DFT results

formula; case; method; remark; ideal tensile strength (the highest normal stress) [GPa]
Σ7 (21-30)[0001] symmetric tilt grain boundary in hcp Ru; normal tensile loading at 0 K, zero lateral strain, bicrystal of 54 sites, 4.3 Å minimum width, 12 Å GB spacing, cutoff 450 eV; DFT (r2SCAN); "not checked against measurements; usually a few % past an instability"; 30.7